We ran r2SCAN meta-GGA on In_Pb in hexagonal Ca5Pb3 [#193] (1 in every 12 substituted) and found that its near-Fermi-level density of states (DOS, window half-width ≈ 0.4 eV) is 0.570 states/eV per atom. When a (100) slab of NiAu5 (thickness ≈ 13 Å, indexed as {100} in the underlying tetragonal cell) is calculated with DFT (PBEsol), the vacuum work function is 5.17 eV. When triclinic Co4CuPt3Ni6 [#1] is calculated with DFT (PBEsol), the D_calc is 12.66 g/cm³, the mean nearest-neighbor separation is 2.484 Å, the a is 4.401 Å, the unit cell dimension b is 6.697 Å, the lattice parameter c is 6.714 Å and the mean nearest-neighbour (NN) distance of platinum for a coordination number of 12 is 2.554 Å. We ran r2SCAN meta-GGA on a two-dimensional (2D) nanosheet of HMnCl3 and found that its a is 3.674 Å, its unit cell dimension b is 9.121 Å and its separation of the outermost nuclei along the surface normal is 4.508 Å. We ran r2SCAN meta-GGA on neutral V_Hf in rhombohedral Be17Hf2 [#166] (38-site supercell, μ_Be at the Be-rich limit) and found that its E_f is 2.57 eV. We ran r2SCAN meta-GGA on the (001) surface of Ti3VC3 [Cmcm] (4.3 Å film) and found that its near-Fermi-level density of states (DOS, window half-width ≈ 0.2 eV) is 0.355 states/eV per atom. We ran r²SCAN+rVV10+SOC on monoclinic In2SnBr2I2 [#12] and found that its CBM effective mass is 0.57 m_0. We ran DFT (PBEsol) on the (100) surface plane of tetragonal CaMnSb2 [#129] (film 8.6 angstroms in thickness) (remark: not the ground state) and found that its surface energy per unit area is 0.69 J/m². We ran HSE06 hybrid DFT on Rb2CuF5 [P4/mmm] and found that its a is 6.267 Å and its lattice parameter c is 3.853 Å. When the (110) surface plane of monoclinic In3Se4 [#12] (film 11.4 angstroms in thickness) is calculated with HSE06 hybrid DFT (remark: doubtful: it includes the strain energy of another functional's geometry), the surface energy per unit area is 0.17 J/m². We ran PET-MAD-S 1.6 (machine-learned potential) on Hf3Zr9Mo3C13F2 [P1] (far pair) (remark: doubtful: the cell, or its vacuum, may be too small for this result) and found that its E(pair) − E(isolated defects) is -0.216 eV. We ran r²SCAN+D3(BJ) on TaMoS2Se2 [P2/m] and found that its a is 5.759 Å, its unit cell dimension b is 3.322 Å, its lattice parameter c is 12.55 Å, its D_calc is 6.902 g/cm³, its mean nearest-neighbor separation is 2.464 Å and its lattice parameter β (conventional cell) is 90.26 degrees. We ran r2SCAN meta-GGA on Ru_Co (site 1 of 4) in trigonal Sc3Co8Sn [#156] (1 in every 24 substituted) and found that its substitution energy E_sub is -0.23 eV. We ran PBEsol+DMFT on neutral V_Se in cubic Na3NbSe4 [#217] (32 atoms per supercell) and found that its maximum dynamically screened moment of a d shell in the paramagnetic state is 1.387 Bohr magnetons and its highest instantaneous on-site magnetic moment of the d electrons is 2.001 Bohr magnetons. When Te_Se (site 2 of 4) in rhombohedral MgCd5Se6 [#146] (1 in every 12 substituted) is calculated with PET-OMat-S (machine-learned potential), the substitution energy E_sub is 0.45 eV. We ran HSEsol on the (010) surface plane of orthorhombic TeSe [#19] (film 16.4 angstroms in thickness) and found that its computed band gap is 0.00 eV. Experiment gives bulk Se0.5Te0.5 (alloy, P3121) an optical gap of 0.75 eV (approximate, nominal composition, optical absorption). When Au_Cu (site 1 of 2) in tetragonal Sc4CoCu3 [#123] (1 in every 12 substituted) is calculated with r2SCAN meta-GGA, the a is 3.211 Å, the lattice parameter c is 13.04 Å, the ⟨d_NN⟩ (dopant site, 8-fold coordination) is 2.849 Å and the volume change per atom is 0.994 %. When the (001) surface of SnGe2 [Imma] (9.0 Å film, hydrogen-capped) is calculated with HSEsol, the computed smallest direct gap is 0.860 eV. When neutral Nb_Ta (14-fold site) in tetragonal ordered Ta1.5Nb0.5Mo [#123] (24 atoms per supercell) is calculated with SG4, the near-Fermi-level density of states (DOS, window half-width ≈ 0.4 eV) is 0.996 states/eV per atom. We ran r²SCAN+SOC on the (101) surface of Cs2PoCl2Br4 [I4/mmm] (18.8 Å film) and found that its valence band maximum below the vacuum level is 6.53 eV. When the (10-10) surface plane of hexagonal TiTaAl [#194] (film 11.8 angstroms in thickness) is calculated with DFT (PBEsol), the surface energy per unit area is 2.56 J/m². We ran DFT (PBEsol) on the (11-20) surface of MnPdS2 [R-3m] (4.7 Å film) and found that its net magnetization is 0.47 μ_B/atom. When BaPd2SnSb [P21/m] is calculated with DFT (PBEsol), the arithmetic mean of the Voigt and Reuss shear moduli is 24.45 GPa, the Young's modulus E in the Hill approximation is 66.71 GPa, the ν_H is 0.364, the v_L (polycrystal) is 3.709 km s⁻¹, the polycrystalline transverse sound velocity is 1.713 km s⁻¹ and the elastic-constant Debye temperature T_D is 200.5 K. We ran r2SCAN meta-GGA on Sb_N (site 1 of 3) in hexagonal Ta2Nb4CN5 [#187] (1 in every 20 substituted) and found that its near-Fermi-level density of states (DOS, window half-width ≈ 0.4 eV) is 0.286 states/eV per atom.